DFT results

formula  space group  method  volume [Å³ per atom]
Re2Os  P63/mmc, hexagonal  optB86b-vdW  14.5